[DFT (LDA)] ZrNi2Zn3 (P6/mmm, No. 191): density of states within about 0.2 eV of the Fermi level = 0.676 states/eV per atom